Calculated properties

Calculations on ordered Ga₀.₇₅Al₀.₂₅P [#121] with r²SCAN yield a formation energy of -0.6 eV/atom.